{"formula": "(0 0 1) BaSb2F12 surface", "sg": "P-1", "xc": "r2SCAN+rVV10", "semilocal electron affinity [eV]": 5.23, "semilocal ionisation energy [eV]": 11.28}
{"formula": "(0001) MoSeS surface", "sg": "P-3m1", "xc": "r2SCAN+rVV10", "remark": "edges about 0.8 eV deeper on a face of like energy", "semilocal electron affinity [eV]": 3.93, "semilocal ionisation energy [eV]": 4.53}
{"formula": "(1 0 0) CdGeN2 surface", "sg": "Pna21", "xc": "r2SCAN", "semilocal electron affinity [eV]": 4.49, "semilocal ionisation energy [eV]": 5.92}
{"formula": "Pb2Y2O7", "sg": "Fd-3m", "case": "(211) surface", "xc": "r2SCAN+rVV10", "remark": "a learned potential puts a cut that couldn't be used 0.29 J/m² lower", "semilocal electron affinity [eV]": 4.28, "semilocal ionisation energy [eV]": 5.80}
{"formula": "(1 0 1) NbBiO4 surface", "sg": "I41/a", "xc": "r2SCAN+rVV10", "semilocal electron affinity [eV]": 2.69, "semilocal ionisation energy [eV]": 5.85}
{"formula": "(0 0 1) ZnAs surface", "sg": "Pbca", "xc": "r2SCAN+rVV10", "remark": "about 0.4 eV less on a face of like energy", "semilocal electron affinity [eV]": 4.09, "semilocal ionisation energy [eV]": 4.69}
{"formula": "(1 1 0) SnGeO4 surface", "sg": "Cmmm", "xc": "r2SCAN+rVV10", "semilocal electron affinity [eV]": 6.71, "semilocal ionisation energy [eV]": 8.20}
{"formula": "zinc-blende MgSe", "sg": "F-43m", "case": "(110) surface", "xc": "r2SCAN+rVV10", "semilocal electron affinity [eV]": 3.27, "semilocal ionisation energy [eV]": 6.58}